Simulation summary

SCAN gives ReSSe (P-3m1) a DOS within ~0.2 eV of EF of 0.576 states/eV per atom.
DFT (PBE) predicts that NbTa2TiC4 (Cmmm) ((001)-plane biaxial strain: +1.6%) has a DOS within ~0.2 eV of EF of 0.320 states/eV per atom, a total energy per atom referenced to zero strain of 10.66 meV per atom and a mean in-plane stress σ∥ (positive = tensile) of 9.678 GPa.
PBE+D3(BJ) gives TaWS4 (P-6m2) (+0.5% biaxial strain in the (0001) plane) a DOS within ~0.2 eV of EF of 0.387 states/eV per atom.
SevenNet-0 (machine-learned potential) predicts that SnCu (P6/mmm) ((0001)-plane biaxial strain: -1.2%) has a total energy per atom referenced to zero strain of 2.020 meV per atom and a mean in-plane stress σ∥ (positive = tensile) of -1.440 GPa.